First-principles data

[r2SCAN] LiCdBO3 in P-1: bulk modulus = 87 GPa